DFT results

Crystal & Space group & System & Theory & p-orbital spin population in the atom's PAW sphere [electrons] \\
\hline
beta-Ga2O3 & C2/m & Al on Ga's site next to Fe on Ga's site, charge 0, spin 5/2, on the Ga site with 6 O at a mean 2.00 Å and the Ga site with 6 O at a mean 2.00 Å, about C1 symmetry, nucleus: O with 1 Ga at 1.84 Å, 1 Al at 1.89 Å and 1 Fe at 1.96 Å, 1.96 Å from the atom with the most spin & HSE06 & 0.111 \\